Calculated properties

crystal	symmetry	system	theory	energy difference ΔE with respect to the unstrained lattice [meV atom⁻¹]	mean in-plane normal stress in the tension-positive convention [GPa]
zinc-blende ZnS	#216	(001)-plane biaxial strain: +2.4%, cell clamped out of plane	SevenNet-0 (machine-learned potential)	10.86	3.411
zinc-blende ZnTe	-	-2.4% isotropic strain within the (001) plane	PET-MAD-S 1.6+D3(BJ) (machine-learned potential)	6.658	-1.598